Computed values

BiLi$_2$O$_6$Sb (R3, no. 146), +1.6% isotropic strain within the (0001) plane by PBEsol -> volume 12.2 Å³ per atom
MgO$_6$ReSr$_2$ (Fm$\bar{3}$m, no. 225), under 20 GPa pressure by SCAN (remark: doubtful) -> largest spin moment on one atom 0.000 μB
In$_2$O$_5$Sr$_2$ (Ima2, no. 46), using the Ba$_2$In$_2$O$_5$ cell parameters by PBEsol -> calculated smallest direct gap 0.814 eV
AlFeO$_6$Ti$_2$ (Pmm2, no. 25) by r2SCAN+rVV10 -> density of states within about 0.2 eV of the Fermi level 0.522 states/eV per atom, spin polarisation near the Fermi level -4.29 %
Au$_4$BiIn (R3, no. 146) by r2SCAN -> density 14.78 g/cm³, mean distance to the nearest neighbour 2.876 Å, lattice constant a 5.631 Å, lattice constant c 13.65 Å, mean distance from the Bi site to its 16 nearest neighbours 3.334 Å
ordered HfS$_{0.5}$Se$_{1.5}$ (P3m1, no. 156), -0.5% isotropic strain within the (0001) plane by MACE-MPA-0+D3(BJ) (machine-learned potential) -> lowest optical phonon at the zone centre (negative if imaginary) 23.67 cm⁻¹
Ca2BiTaO6 (P21/c), at 16 GPa by PBE -> volume 12.8 Å³ per atom
GeOS$_4$V$_3$ (P$\bar{6}$m2, no. 187) by CHGNet 0.3.0 (machine-learned potential) -> lowest optical phonon at the zone centre (negative if imaginary) 100.3 cm⁻¹
Cl$_3$Ge$_2$Hg$_2$N$_3$ (R3, no. 146) by PBEsol+D3 (remark: doubtful: it includes the strain energy of another functional's geometry) -> energy of formation -0.07 eV per atom
Al2PAs (Cm) by PBEsol -> calculated band gap 1.31 eV
CdO$_6$Sn$_2$Zn (R3, no. 146) by MACE-MPA-0 (machine-learned potential) -> elastic constant C44 17.78 GPa, Poisson's ratio (Hill average) 0.374, longitudinal speed of sound in a polycrystal 5.130 km/s, transverse speed of sound in a polycrystal 2.304 km/s, elastic Debye temperature 332.0 K
IrMn$_3$ (P6$_3$/mmc, no. 194) by PET-OMAD-S (machine-learned potential) -> volume 11.2 Å³ per atom